DFT results

amorphous HfO<sub>2</sub> surface with an OH density of 6.7 nm⁻², reaction O-H* + Hf(NMe2)4 → O-Hf(NMe2)3* + HNMe2 (Hf(NMe2)4 = tetrakis(dimethylamido)hafnium) at a full inhibitor layer of (diethylamino)trimethylsilane (bound by SiMe3(NEt2) + H* → SiC3H9* + C4H11N; 2.5 per nm²), less one molecule per cell,, 1.19 nm² supercell, gas pressure 10 Pa; transition-state theory on HSE06-D3(BJ)//r²SCAN+rVV10 (remark: not checked against measurements; from a constrained structure, not a true saddle; one patch of a glass that a learned potential made; the top may be a constrained point on the way into the layer; with estimated vibrations); k<sub>B</sub> T² d ln k/dT for the reaction from the adsorbed state at 250 °C 0.26 eV; log10[k(250 °C)/s⁻¹] for the adsorbed precursor state reacting 9.6; log10 of the reverse rate constant in s⁻¹ at 250 °C 12.8; log10 of the reaction probability at 250 °C 0.0
substitutional B on one Si site 6.1 Å below the Si-terminated CoSi<sub>2</sub>(111) surface; rev-vdW-DF2 (remark: this method missed its lab check on pure metals; the thin clean slab is slightly more stable with its upper planes slid; a whole plane shifted sideways, so it may depend on the slab's size); B-on-Si defect formation energy E<sub>f</sub> (chemical potentials: gas-phase BH<sub>3</sub> − 3/2 H<sub>2</sub> for B, elemental solid for Si) 0.41 eV